{"compound": "Ru(0001) with adsorbed CICO", "method": "r2SCAN+rVV10//rev-vdW-DF2", "remark": "the same calculation in rev-vdW-DF2 missed its lab check; some starts fell apart, so it may be short-lived", "ΔE_f [H2O(g)/CH4(g)/HI(g)/H2(g) reference] [eV]": 5.81}